DFT results

According to DFT-LDA, Sn$_2$Ba$_3$As$_4$ (P2$_1$/c) (uniaxially strained by +2.4% along [001]) has a hole effective mass m$_h$* harmonically averaged over directions of 1.246 mₑ, a strain energy per atom of 2.767 meV per atom and a uniaxial stress (+ tensile, − compressive) of 1.203 GPa.
According to r2SCAN meta-GGA, IrAgCuIn (Pmmm) (-2.25% biaxial strain in the (001) plane) has a longest center-to-vertex distance in the Ir coordination polyhedron of 2.874 angstrom and an out-of-plane strain normal to (001) of 2.549 %.
According to MACE-MPA-0 (machine-learned potential), SnCoCuAg (F$\bar{4}$3m) (remark: without LO-TO splitting) has a highest optical phonon frequency at Γ of 178 cm⁻¹.
According to GGA-PBE, Ti$_2$NP (R$\bar{3}$m) has an a of 3.181 angstrom, a lattice constant c of 16.99 angstrom, a mass density of 4.706 g/cc and a mean NN distance of 2.236 angstrom.
At the HSEsol level, a two-dimensional (2D) nanosheet of cuprous iodide (CuI) (+3% in-plane uniaxial strain perpendicular to the shortest lattice vector) shows an E$_{vac}$ − E$_{CBM}$ of 2.45 eV.
At the GGA-PBEsol level, W$_3$Ta$_2$Ge$_5$Si$_5$ (Cm) (uniaxially strained by -1.2% along [010]) shows an electronic DOS in a window of about ±0.4 eV centered on the Fermi energy of 0.252 states/eV per atom, a strain energy per atom of 2.831 meV per atom and a uniaxial stress (+ tensile, − compressive) of -5.211 GPa.
According to rigid-ion Morse (force field), GeTiO$_4$ (P$\bar{4}$2$_1$m) ((001) biaxial strain, ε = -1.6%) has a cell volume per atom of 9.7 Å^3/atom.
According to HSE06@PBE, AlGa$_6$InN$_8$ (Pm) ((010) biaxial strain, ε = +1%) has a theoretical electronic band gap of 2.55 eV.
According to DFT-LDA, LaAlH6 (R-3m) (+1% biaxial strain in the (0001) plane) has a theoretical electronic band gap of 2.18 eV.
At the r²SCAN+D3(BJ) level, AlGa$_2$As$_3$ (I$\bar{4}$m2) shows an effective mass of electrons of 0.09 mₑ.
At the PET-OMAD-S (machine-learned potential) level, ZnMgSe$_2$ (P3m1) ((0001) biaxial strain, ε = +0.8%) shows a cell volume per atom of 24.5 Å^3/atom.
At the GLLB-SC level, a sheet of SnPtS2Se2 (+2% uniaxial strain in its plane, at right angles to a shortest lattice vector, other dimensions held) shows a theoretical E$_g$^dir of 1.938 eV.